Calculated properties

Compound & System & Functional & Remark & Electric quadrupole coupling constant C_Q of the O-17 nucleus [MHz] \\
\hline
amorphous InGaZnO4 (cooled at 270 K/ps) & O atom (bonded to 3 In and 1 Zn; 3.25 Å from the defect) at an O vacancy (charge +2; the missing O was bonded to 1 In, 1 Ga and 1 Zn; nearest metals Ga at 1.7 Å, Zn at 2.4 Å, In at 2.9 Å, Zn at 3.1 Å and In at 3.6 Å) & HSE06 on r²SCAN geometries & such values missed their lab check; a learned potential made the glass; the structure isn't a minimum in HSE06; the sign means little, as η is near 1 & 3.95 \\